Computed values

formula & symmetry & system & theory & remark & heat of formation [eV atom⁻¹] & experimental value \\
\hline
orthorhombic titanium monosilicide (TiSi) & Cmmm & - & GGA-PBEsol & doubtful: a label or description may not fit the structure that was computed & -0.61 & TiSi (Pnma): formation enthalpy = -39.2 kcal/mol, or -0.85 eV/atom (298 K) \\
perovskite YGaO₃ & Pnma & - & MACE-MPA-0+D3(BJ) (machine-learned potential) & - & -2.96 & - \\
cubic AgNi₄Sn & F4̄3m & - & GGA-PBEsol & - & 0.01 & - \\
MnFe3PdNi5 & Pmm2 & - & GGA-PBEsol & - & 0.00 & - \\
tetragonal LaAg₂Sn₂ & I4/mmm & - & TM & doubtful: it includes the strain energy of another functional's geometry & -0.51 & - \\
monoclinic PtInF₆ & C2/m & free-standing 2D crystal, 1L & GGA-PBEsol & doubtful: it includes the strain energy of another functional's geometry & -1.69 & - \\
trigonal Pt₇Zn₂ & P3̄1m & - & r²SCAN & - & -0.31 & - \\
orthorhombic ScNb₂B₄ & Immm & - & r2SCAN+rVV10 & - & -0.89 & - \\
tetragonal MnFe₂B & I4̄ & - & PET-OMat-S (machine-learned potential) & - & -0.21 & - \\
Sc2Ge3S3Te3 & R3m & - & r²SCAN & doubtful: it includes the strain energy of another functional's geometry & -0.76 & - \\
orthorhombic MoReSe₄ & Pmmn & - & MS-PBEl & doubtful: it includes the strain energy of another functional's geometry & -0.32 & - \\
cubic Cu₄PdO₈ & F4̄3m & - & LDA & doubtful: it includes the strain energy of another functional's geometry & -0.44 & - \\
monoclinic ZrMo₂Se₄Te₂ & Cm & free-standing 2D crystal, 1L & r2SCAN+D3(BJ) & - & -0.64 & - \\
tetragonal Ti₃IrRh₂ & P4/mmm & - & GGA-PBEsol & - & -0.78 & - \\
orthorhombic ordered Mg₀.₂Hg₀.₈Se₀.₂Te₀.₈ & Imm2 & - & HSE & doubtful: it includes the strain energy of another functional's geometry & -0.46 & - \\
monoclinic ordered Ta₀.₂₅Nb₀.₇₅Mo & P2/m & - & GGA-PBEsol & - & -0.09 & - \\